formula  space group  functional  occupation n_4p per Rb atom  centroid of the occupied Rb 4p PDOS (E$_{VBM}$ = 0) [eV]  occupation n_4d per Ag atom  centroid of the occupied Ag 4d PDOS (E$_{VBM}$ = 0) [eV]  occupation n_5d per Ce atom  occupation n_4f per Ce atom
Rb₃Ag₂CeCl₉  P-3m1  r2SCAN+rVV10  6.0  -10.46  9.8  -2.45  2.0  1.0